Simulation summary

DFT-r2SCAN run on tetragonal silver tantalate finished: main component V_zz of the EFG tensor at Ag = 6.62 ×10²¹ V/m², η_Q(Ag) = 0.08, main component V_zz of the EFG tensor at Ta = -2.44 ×10²¹ V/m², η_Q(Ta) = 0.00, magnitude of C_Q(Ta) = 187 MHz, highest nuclear quadrupole resonance frequency of tantalum = 40.1 MHz
r2SCAN+SOC run on YFeRuGe2 (yttrium iron ruthenium germanide) (I-4m2, no. 119) finished: anisotropy constant K = -0.54 MJ/m³, magnetocrystalline energy = -0.29 meV per magnetic atom
DFT-r2SCAN run on Sr2Pd6As (strontium palladium arsenide) (C2/m, no. 12) finished: per-atom electron population of the occupied Pd(4d) states = 9.4, occupied Pd 4d band center relative to the Fermi level = -2.75 eV, per-atom electron population of the occupied As(4s) states = 1.6, occupied As 4s band center relative to the Fermi level = -11.97 eV, per-atom electron population of the occupied As(4p) states = 3.6, occupied As 4p band center relative to the Fermi level = -4.44 eV
DFT-r2SCAN run on intermetallic Hg2Cd (I4/mmm, no. 139) finished: E_f = 0.01 eV per atom